InGaAlP₃ [P3m1], neutral gallium-on-indium antisite (Ga_In) (site 2 of 2), 36-atom cell, from the pure elements
functional: PET-OMat-S (machine-learned potential)
ΔE_f: -0.5 eV

Cs₂RbI₃(110) surface [I4/mmm], 3.8 Å film
functional: DFT-PBEsol
VBM depth below vacuum: 5.4 eV